DFT results

Compound & Case & Theory & Remark & ΔE$_{des}$ of the etch product [eV] \\
\hline
F-terminated α-Al$_{2}$O$_{3}$(0001) (15.3 F/nm²) & reaction Al(en)* + 3 F* → Al vacancy + AlF3(en)(g) (en = ethylenediamine) at a top Al atom (originally bonded to 3 O and 3 F), surface unit cell of 1.37 nm² & r2SCAN+rVV10 & not checked against measurements & 3.28 \\
α-AlF$_{3}$(01$\bar{1}$2) + 1 AlF$_{3}$ & reaction AlBr2* + F* → AlFBr2(g) at the added Al atom (originally bonded to 5 F), surface unit cell of 1.92 nm² & HSE06-D3(BJ)//r2SCAN+rVV10 & not checked against measurements; a state may be metastable & 2.89 \\
bare amorphous HfO2 & reaction Hf(tfac)4* + 4 H* (on O) → Hf vacancy holding 4 H + Hf(tfac)4(g) (tfac = trifluoroacetylacetonate) at a top Hf atom (originally bonded to 5 O), 1.19 nm² cell & RPBE//r2SCAN+rVV10 & not checked against measurements; a state may be metastable; crowded by its periodic images; one patch of a glass that a learned potential made & -2.34 \\